Within r²SCAN+rVV10, the reaction [C6H5N]H* + Ru(EtCp)2 → [C6H5N]Ru(EtCp)* + EtCpH (Ru(EtCp)2 = bis(ethylcyclopentadienyl)ruthenium) at a full inhibitor layer of aniline (bound by aniline + OH* → C6H6N* + H2O; 4.9 per nm²), less one molecule per cell, on hydroxylated w-ZnO(0001) with 5.6 bridging OH nm⁻² (surface cell area 1.44 nm²) (remark: not checked against measurements; from a constrained structure, not a true saddle; the polar slab has an unscreened field) is found to have an apparent activation energy relative to the separated reactants of 5.77 eV and an E_TS − E_IS, with the adsorbed state as initial state (IS) of 6.50 eV.